Simulation summary

Compound, Symmetry, System, Functional, Remark, Result, measured
WReS3Se, P3m1, -, PBE+D3(BJ), -, volume per atom 18.0 A^3/atom, -
L12 PdCu3, Pm-3m, -2% biaxial strain in the (001) plane, PET-OMat-S (machine-learned potential), -, softest optical mode frequency at q = 0 (negative if unstable) 136.4 cm⁻¹, -
sodium octafluoroprotactinate, "I4/mmm, #139", "ε = +2.4% along [001], all other strain components zero", r2SCANh, -, computed energy band gap 6.02 eV, -
C36 NbCo2, -, uniaxial [1-100] strain of +1.6%, r2SCAN, -, lattice constant a 4.769 Å; unit-cell parameter c 15.34 Å; volumetric mass density 9.365 g/cm^3; average nearest-neighbour interatomic distance 2.479 Å; distance from cobalt to the closest atom in its first coordination shell 2.323 Å; maximum first-shell Co–neighbour separation r_max 2.406 Å, "unstrained NbCo2 (C36, P63/mmc): a = 4.74, c = 15.46 Å"
YGaP2, "P-4m2, #115", keeping the InGaP2 lattice, PBE, -, average nearest-neighbour interatomic distance 2.426 Å; average nearest-neighbor distance at the 4-coordinate Y site 2.613 Å, -
ordered GaSe0.5S0.5, "Pmn21, #31", -, PBEsol, -, formation energy from the elements -0.53 eV atom⁻¹, -
cadmium monoxide, "R-3m, #166", keeping the MnO lattice, PBEsol, -, average nearest-neighbour interatomic distance 2.184 Å; average nearest-neighbor distance at the 6-coordinate Cd site 2.184 Å, -
HgPdO2, "Pmna, #53", -, WC, doubtful: the gap is so narrow that the bands may be crossed or inverted, computed lowest direct band-gap energy E_dir 0.100 eV, -
CaMgTe2, "P3m1, #156", +1.2% isotropic strain within the (0001) plane, PBEsol, -, ε_s 7.6, -
HfTa3C4, "C2/m, #12", -1% isotropic strain within the (100) plane, r2SCAN, -, maximum first-shell Ta–neighbour separation r_max 2.241 Å; lattice strain Δd/d_0 of the (100) planes 0.637 %, -
PbCaO2, "P-6m2, #187", -, PBEsol, -, volume per atom 15.4 A^3/atom, -
Na3NbO8, "I-42m, #121", -, PBEsol, -, electron band mass 2.17 m₀, -
V6AlSb, "Pm-3, #200", -, PBE, -, volumetric mass density 6.510 g/cm^3; lattice constant a 4.876 Å; average nearest-neighbor distance at the 14-coordinate V site 2.834 Å, -
Li4ReO4, "I4/m, #87", -, PBE, -, formation energy from the elements -1.75 eV atom⁻¹, -
Hf2ZrS6, C2/m, +1% biaxial strain in the (001) plane, LDA, -, directional harmonic mean hole mass ⟨1/m_h*⟩⁻¹ 0.629 m₀, -
SnW2MoS8, "P3m1, #156", -, GFN1-xTB (tight binding), doubtful: it relaxed to a cell whose proportions differ from the given one's by over 8%, volume per atom 17.1 A^3/atom, -
Ca2Hg3Si, R-3m, -, SevenNet-0 (machine-learned potential), -, formation energy from the elements -0.28 eV atom⁻¹, -
ordered Ge0.875Si0.125C, "P3m1, #156", -, GFN1-xTB (tight binding), -, volume per atom 13.2 A^3/atom, -
PbGeTi2O6, I4mm, -1% biaxial strain in the (001) plane, PBE+rVV10L, -, directional harmonic mean hole mass ⟨1/m_h*⟩⁻¹ 0.854 m₀, -
stannous selenide, -, 2D sheet, PBEsol, -, lattice constant a 4.238 Å; b 4.239 Å; average nearest-neighbour interatomic distance 2.687 Å; vertical height h between the lowest and highest atoms 2.710 Å; distance from tin to the closest atom in its first coordination shell 2.687 Å; maximum first-shell Sn–neighbour separation r_max 3.016 Å, -
SnCuO2, -, "2D sheet, +2.4% in-plane uniaxial strain perpendicular to the shortest lattice vector", PBE+D3(BJ), doubtful, DOS within ~0.2 eV of E_F 0.240 states/eV per atom; elastic strain energy 3.683 meV per atom, -
Ga2AsBi, "P-4m2, #115", P = 1 GPa, r2SCAN, -, DOS within ~0.2 eV of E_F 0.370 states/eV per atom; average Fermi velocity 10.52 10⁵ m/s, -
ZrNbO4, R-3m, -, PBEsol, -, lattice constant a 3.554 Å; unit-cell parameter c 17.22 Å; volumetric mass density 6.561 g/cm^3; average nearest-neighbour interatomic distance 2.145 Å; distance from niobium to the closest atom in its first coordination shell 2.125 Å; maximum first-shell Nb–neighbour separation r_max 2.155 Å, -
cubic perovskite lead(II) zirconate, -, -, revPBE, doubtful: it includes the strain energy of another functional's geometry, total energy with respect to the Amm2 structure 43.66 meV per atom, -